Simulation summary

At the RPBE//rev-vdW-DF2 level, the (211) surface of Mo3Si (Pm-3n) (outer planes as cut: Mo2Si2/Mo2/Mo2/Mo2Si2 at depths of 0.0/0.5/1.5/2.0 Å) (remark: not checked against measurements) shows a vacuum work function of 3.9 eV.

At the DFT-r2SCAN level, an O atom (neighbours Ga at 1.83 Å (which has 4 O), Zn at 1.91 Å (4 O), Ga at 1.91 Å (4 O); 2.11 Å from the defect) at an O vacancy (charge +1; the missing O was bonded to 2 Ga and 1 Zn; nearest metals Ga at 1.6 Å, Ga at 1.7 Å, Zn at 2.2 Å, Ga at 2.9 Å and Ga at 3.2 Å) in amorphous gallium-zinc oxide (5:1 Ga:Zn) (remark: not checked against measurements; a learned potential made the glass; this form is never the stable one in HSE06) shows a ¹⁷O isotropic hyperfine coupling constant of -93.0 MHz, an oxygen-17 principal hyperfine parameter A of smallest magnitude of -85.0 MHz, an intermediate-magnitude principal value of the ¹⁷O hyperfine tensor of -85.0 MHz and a principal ¹⁷O HFCC (largest in magnitude) of -109 MHz.

According to ωB97X-D3(BJ), the reaction MoO2Cl2(g) + SiH2Cl2(g) → MoO2(SiHCl2)Cl(g) + HCl(g) (remark: a species has a lower, rearranged form) has a Mo-Si distance (new bond, first product) of 2.54 Å, a Mayer bond order of the new Mo-Si bond in the first product of 0.89 and a net atomic charge of Mo in the first product by Hirshfeld partitioning of 0.77 e.

At the HSE06 on r²SCAN geometries level, a Ga atom (bonded to 4 O; 3.72 Å from the defect) at interstitial H (charge +1; as a hydroxyl; nearest metals Ga at 2.4 Å, In at 2.7 Å, Ga at 3.3 Å, Zn at 3.5 Å and Ga at 3.7 Å) in InGaZnO4 (amorphous, low density, 4.75 g/cm³) (remark: such values missed their lab check; a learned potential made the glass) shows a C_Q(⁷¹Ga) of -23.5 MHz.

At the r²SCAN ΔSCF on r²SCAN+rVV10 geometries level, a Br atom (bonded to Si and Co of the surface) of adsorbed atomic Br on (111)-oriented CoSi2 with a bare surface ending in the atomic planes Si, Co, Si (adsorbate coverage of 0.91 per nm²) (remark: not checked against measurements) shows a Br 3d5/2 binding energy shift relative to Br bonded to H in gas-phase HBr (work function of the adsorbate-free surface added) of -3.10 eV, a Br 3d5/2 BE shift, initial-state part (adsorbate-free surface WF added, reference: Br bonded to H in gas-phase HBr) of 0.85 eV and a final-state component ΔE_final of the Br 3d5/2 shift from Br bonded to H in HBr gas, after addition of the work function of the surface without adsorbate of -3.95 eV.

According to r²SCAN with HSE06 band edges, C on the W site in WO3 (P2_1/c) has a most positive stable charge of 2 e and a lowest stable defect charge state of -2 e.

At the ωB97M-V//ωB97X-D3(BJ) level, the gas-phase dissociation MoO(OMe)2⁻ → MoO(OMe) + OCH3⁻ (remark: not checked against measurements) shows a ΔE of dissociation at 0 K of 3.48 eV.

At the DFT-r2SCAN level, an O atom (bonded to 1 In, 1 Ga and 1 Zn; 3.01 Å from the defect) at an O vacancy (charge +2; the missing O was bonded to 2 In, 1 Ga and 1 Zn; nearest metals In at 2.1 Å, In at 2.3 Å, Ga at 2.4 Å, Zn at 2.9 Å and Ga at 3.3 Å) in amorphous mixed oxide of indium, gallium and zinc in the atomic proportions 3:1:2 (remark: such values missed their lab check; a learned potential made the glass; includes a lasting rearrangement of the glass) shows a NQCC C_Q for ¹⁷O of 5.13 MHz and an asymmetry parameter η of the electric field gradient tensor of 0.33.

According to ωB97M-V//r²SCAN+rVV10, Hf(OEt)4 adsorbed on amorphous Si3N4 with 4.3 NH2 and 4.3 NH per nm² (intact molecule, surface coverage 0.43 nm^-2) (remark: not checked against measurements; one small patch, and a learned potential made the glass; counts from the monomer, though the vapour can be largely dimers; the surface is metastable, as it has a lower form) has an Ead (negative values indicate attraction to the surface) of -2.36 eV.

At the r²SCAN+rVV10 level, the reaction C6H18NSi2* + H2O → SiMe3(NHSiMe3) + OH* at a full inhibitor layer of hexamethyldisilazane (bound by SiMe3(NHSiMe3) → Si2C6H18N* + ½ H2; 2.0 per nm²) on bare W(110) (1.48 nm² cell) (remark: some of the layer's molecules broke further as it was packed) shows a H–C separation at the saddle point for the bond that forms of 1.52 Å, an O–H separation at the saddle point for the bond that breaks of 1.13 Å, a smallest of the 3 scissile carbon–tungsten bond distances at the transition state of 2.31 Å, a longest carbon–tungsten distance in the transition state among the 3 such bonds broken in the reaction of 3.82 Å, a N–W separation at the saddle point for the bond that breaks of 4.06 Å and a lower limit on the imaginary-mode wavenumber at the TS of 621 cm^-1.

At the HSE06//r²SCAN+rVV10 level, the removal of one surface atom as SiCl4(g) on rearranged form of α-cristobalite SiO2(101) with NH2, after replacing 4.9 NH2 per nm² by Cl (1.63 nm² supercell) (remark: not checked against measurements; an upper bound; the surface is metastable, as it has a lower form) shows a removal energy at the easiest site found, with any ligands taken from the surface of 12.77 eV.

At the PBEsol ΔSCF on r²SCAN+rVV10 geometries level, a Si atom (in C4H12NSi; bonded to 2 H and N, and to O of the surface) of the adsorbed product of the step O-H* + SiH2(NHtBu)2 → O-SiH2(NHtBu)* + tBuNH2 on hydroxyl-terminated α-Al2O3(0001) at a bridging OH coverage of 15.3 nm⁻² (adsorbate coverage of 0.73 per nm²) (remark: its lab check passed, but had no case like this; the product may have lower forms) shows a binding energy Eb of the silicon 2p3/2 level with respect to the vacuum level of the surface without adsorbates (calibrated to one measured line) of 105.47 eV.